Within MACE-MPA-0+D3(BJ) (machine-learned potential), monoclinic SeS2 (space group No. 5) (+1.5% uniaxial strain along [010]) (remark: doubtful: it relaxed to a cell whose proportions differ from the given one's by over 8%) is found to have an energy relative to the unstrained cell of 0.129 meV/atom and a uniaxial stress, positive in tension of 0.098 GPa. Within rigid-ion Morse (force field), alpha-quartz GeO2 (space group No. 152) (+1.6% uniaxial strain along [1-100]) is found to have an energy relative to the unstrained cell of 0.584 meV/atom and a uniaxial stress, positive in tension of 0.737 GPa.